{"formula": "Pd3As5Br21", "sg": "P-1, #2", "xc": "DFT-HSE06", "theoretical energy band gap [eV]": 2.41}
{"formula": "CsSrP", "sg": "P4/nmm, #129", "xc": "DFT-HSE06", "theoretical energy band gap [eV]": 1.97}